Calculated properties

RPBE on rescaled rev-vdW-DF2 geometries gives subsurface interstitial F under the Si-terminated ZrSi2(021) surface (axes c < a < b, the most weakly bound atom of an adsorbed layer of 9.8 F atoms/nm² (6 per cell), with the others left on the surface, most stable site 2.58 to 5.16 Å deep) (remark: the same calculation in rev-vdW-DF2 missed its lab check on pure metals) an energy relative to F on the surface of 2.99 eV.
r2SCAN predicts that Te on As's site next to a vacancy of Ga in zinc-blende GaAs (space group F-43m) (charge -2) (remark: such values missed their lab check, which had only other elements; one k-point can split like atoms by about 0.3 eV) has an initial-state Ga 2p binding-energy shift from the perfect crystal (mean over 3 atoms 3.2 Å from the defect's centre) of -0.27 eV, an initial-state Ga 2p binding-energy shift from the perfect crystal (mean over 6 atoms 4.1 Å from the defect's centre) of -0.58 eV, an initial-state Ga 2p binding-energy shift from the perfect crystal (one atom 4.8 Å from the defect's centre) of -0.61 eV and an initial-state Ga 2p binding-energy shift from the perfect crystal (mean over 2 atoms 4.9 Å from the defect's centre) of -0.62 eV.
r2SCAN+rVV10 predicts that an isolated slab with 8 metal-atom layers built from bulk P21/c Hf₀.₅Zr₀.₅O₂ in the (011) orientation (alternating Hf/Zr planes, 3 extra O in peroxide form per face per 38 Å² cell) (remark: not checked against measurements) has a mean cation Bader charge in cation layer 7 (counted from the face with the higher vacuum level) of 2.64 e and a mean cation Bader charge in cation layer 8 (counted from the face with the higher vacuum level) of 2.61 e.
binary-encounter-Bethe (BEB) theory on G0W0 levels//ωB97X-D3(BJ) gives gaseous PO2F (name: fluorodioxophosphorus) (remark: not checked against measurements) a total electron-impact ionization cross section at 200 eV of 5.60 Å², a total electron-impact ionization cross section at 500 eV of 3.58 Å² and a total electron-impact ionization cross section at 1000 eV of 2.25 Å².
r2SCAN+rVV10//rev-vdW-DF2 gives Al(CH3CH(CH2)CH3)3 adsorbed on Al-terminated RuAl(100) precovered with 1.2 chd per nm² (1.61 nm² cell, chd: 1,3-cyclohexadiene) (remark: the same calculation in rev-vdW-DF2 missed its lab check on clean surfaces) an adsorption energy (negative if bound) of -1.07 eV.
HSE06 + one-dimensional multiphonon theory predicts that Mg_Hf in HfO₂ (space group Pca2₁) (N↑ − N↓ equivalent to 1 μB at q = +1 and 0 μB at q = 0, higher-lying local minimum at q = 0) (remark: the same atoms are lower as another defect; from an extrapolated curve; near or past the s-wave limit, so it only shows fast capture; such values missed their lab check badly, and real capture can be far faster) has a direct multiphonon capture cross-section at 300 K (hole capture at charge 0) of 2.3e-14 cm², a direct multiphonon capture cross-section at 150 K (hole capture at charge 0) of 3.1e-14 cm², a direct multiphonon capture cross-section at 450 K (hole capture at charge 0) of 1.9e-14 cm², a direct multiphonon capture coefficient at 300 K (hole capture at charge 0) of 1.5e-07 cm³/s and an activation energy of the capture cross-section near 300 K (hole capture at charge 0) of -0.01 eV.
DD-PBE0 on HSE06 geometries gives Co_Y in cubic O₃Y₂ (space group Ia3̄) (charge +2, spin 3, on the Y site with 6 O at a mean 2.28 Å, about C1 symmetry, nucleus: Co with 4 O at 1.83 to 1.85 Å, part of the defect and with the most spin) (remark: not checked against measurements; a lower, rearranged state exists; the sign means little, as η is near 1) a quadrupole coupling eQVzz/h of ⁵⁹Co of 39.3 MHz.
DD-r2SCAN gives Al on Zr's site next to Sr on Zr's site in monoclinic ZrO2 (space group P21/c) (in its lowest form at each charge) (remark: not checked against measurements) a relaxation volume (charge -3, Fermi level at the valence band top) of 12.2 Å³, a relaxation volume (charge -3, Fermi level at the conduction band bottom) of 11.3 Å³, a slope of the formation energy with tensile biaxial strain in the (001) plane (charge -3, Fermi level at the valence band top) of -172 meV/% and a slope of the formation energy with tensile strain under uniaxial stress along [100] (charge -3, Fermi level at the valence band top) of -191 meV/%.
HSE06-D3//r2SCAN+rVV10 gives MgCp2 adsorbed on bare β-Ga2O3(010) (molecular adsorption, coverage 0.73 nm⁻²) (remark: not checked against measurements; partly dissociated, with a bond stretched by over 18%; the surface is metastable, as it has a lower form; a bond of the surface opens) an adsorption energy (negative if bound) of -4.39 eV.
r2SCAN predicts that fluorine interstitial defect in amorphous In-Ga-Zn oxide of metal composition In:Ga:Zn = 1:2:1 (site where it relaxes to a fluoride ion in the -1 charge state, d(F–Ga) = 2.03 Å, d(F–In) = 2.32, 2.58 Å, EF = EC, μ_F = ½E(F₂)) (remark: a learned potential made the glass; not checked against measurements; one site in one model) has a formation energy (charge -1) of -3.30 eV.
harmonic transition-state theory on optB88-vdW//rev-vdW-DF2 gives N₂H₄* → 2 NH₂* on CO-precovered Ru(0001) (9.8 CO/nm²) (1.02 nm² surface supercell) (remark: the same calculation in rev-vdW-DF2 missed its lab check on clean surfaces' barriers) a log10 of the forward rate constant in s⁻¹ (200 °C) of 6.7, a log10 of the forward rate constant in s⁻¹ (300 °C) of 7.9, a log10 of the forward rate constant in s⁻¹ (400 °C) of 8.8 and a log10 of the backward rate constant in s⁻¹ (300 °C, per site at unit coverages) of -3.1.
RPBE//rev-vdW-DF2 predicts that the reaction CH3NC(CH2)N* → CH2CN* + CH3N* on Al/Cu-terminated η2-CuAl(001) (axes b < c < a) (remark: not checked against measurements) has a reaction energy (each species adsorbed separately) of 0.28 eV.